1. gas-phase abstraction Mo((CH3)3CN)2(N(CH3)2)2 + OH → Mo(CH3C(CH2)(CH3)N)((CH3)3CN)(N(CH3)2)2 + H2O: transition-state theory with Eckart tunneling on ωB97M-V//ωB97X-D3(BJ) (remark: not checked against measurements; overstated, as the saddle lies below the reactants) log10 of the bimolecular rate constant in cm³/(molecule·s) at 100 °C (high-pressure limit) -12.4, log10 of the bimolecular rate constant in cm³/(molecule·s) at 200 °C (high-pressure limit) -12.7, log10 of the bimolecular rate constant in cm³/(molecule·s) at 300 °C (high-pressure limit) -12.9, log10 of the bimolecular rate constant in cm³/(molecule·s) at 400 °C (high-pressure limit) -12.9
2. 4H-SiC, beryllium incorporated on the silicon sublattice complexed with boron incorporated on the carbon sublattice (Be_Si–B_C), ground-state configuration in each charge state: DD-r2SCAN (remark: not checked against measurements) relaxation volume in charge state -2 with the Fermi level at the valence band maximum 4.4 Å3, defect relaxation volume in charge state -2 at EF = E_CBM 3.4 Å3, gradient of formation energy against tensile biaxial strain, (001) plane, charge -2, p-type limit (EF at VBM) -33 meV/%, strain derivative of the defect formation energy for uniaxial stress along [100] (tensile strain positive), charge state -2, EF at the VBM, minimum over defect orientations -42 meV/%, max ∂E_form/∂ε for [100] uniaxial stress, tension positive, maximum taken over orientations, charge state q = -2, εF = VBM 1 meV/%
3. reaction Cu(P(CH3)3)(acac)(g) + 3 Al(CH3)3(g) → CuAl2(s) + Al(acac)(CH3)2(g) + P(CH3)3(g) + 7 CH3(g), acac: acetylacetonate: ωB97M-V with measured sublimation enthalpies and rev-vdW-DF2's formation energy of the solid (remark: this method missed its lab check) enthalpy change of the reaction at 298 K 9.48 eV
4. ZnMgSe2 in P-4m2, #115, sodium in an interstitial position (Na_i), chemically ordered alloy: DD-RSH-CAM (remark: a lower state may be missing; this method missed its lab check) maximum stable charge state 1 e, lowest stable charge state 0.00 e
5. reaction Ru(EtCp)(dmpd)* → Ru(cyclo[C(CH2CH3)CCHCHCH])(dmpd)* + H* on Ru(10-15) precovered with 1.2 dmpd per nm², 1.69 nm² cell, dmpd: 2,4-dimethylpentadienyl: harmonic transition-state theory on optB88-vdW//rev-vdW-DF2 (remark: the same calculation in rev-vdW-DF2 missed its lab check on clean surfaces' barriers; may be too fast, as any rise to the separated fragments isn't counted) log10(kf/s⁻¹) at 200 °C 10.8, log10(kf/s⁻¹) at 300 °C 11.1, log10(kf/s⁻¹) at 400 °C 11.4, log10 of the reactive sticking coefficient at 300 °C, neglecting site blocking by the layer 0.0
6. shorted MIM capacitor with a wurtzite Al0.67Sc0.33N(0001) dielectric and Mo(110) electrodes, 8 cation planes thick, ordered alloy with zigzag chains of the rarer cation, bcc Mo strained to fit the film, single domain, with 1/3 F added for each outermost cation at its top interface, polarized away from the top interface: TASK on r2SCAN+rVV10 geometries (remark: the same calculation in HSE06 missed its lab check; an interface reacted) electron barrier height for polarization directed away from the interface 1.43 eV, electron barrier height for polarization directed toward the interface 1.75 eV, hole Schottky barrier height with polarization pointing away from the interface 2.46 eV, hole Schottky barrier height with polarization pointing toward the interface 2.15 eV
7. H-covered Si(001)-2×1, reaction GeH3SiH3(g) + H* → GeH3* + SiH4(g) (exchange with a surface group; the molecule's Ge atom gives one of its own H atoms to the leaving group, and takes the surface's) at a surface Si atom, 2.36 nm² cell: HSE06-D3(BJ)//r2SCAN+rVV10 with a CCSD(T) cluster correction (remark: not checked against measurements) energy change on reactant adsorption (adsorbed minus separated) -0.49 eV, final-state energy with the by-product desorbed, referenced to the isolated reactants -0.40 eV, net energy change for adsorption plus surface reaction, starting from separated reactants and excluding product desorption -0.61 eV, gaseous product desorption energy 0.21 eV
8. Sb2Te3, recoiling Sb atom, tetradymite structure, bonded to 6 Te, 140-atom cell at 0 K, at r2SCAN+rVV10's lattice, kicked along [-0.38 -0.62 1 0.15], 31° from pointing at a bonded neighbour, on a line that passes 1.5 Å from the Te atom 2.6 Å ahead, one trajectory after a recoil of 7.57 eV: r2SCAN molecular dynamics displacement of the primary knock-on atom from its lattice site at 80.4 fs 1.70 Å, displacement of the primary knock-on atom from its lattice site at 116.24 fs 2.01 Å, displacement of the primary knock-on atom from its lattice site at 176.24 fs 2.41 Å, displacement of the primary knock-on atom from its lattice site at 258.74 fs 2.70 Å, displacement of the primary knock-on atom from its lattice site at 386.24 fs 2.79 Å, displacement of the primary knock-on atom from its lattice site at 573.74 fs 2.82 Å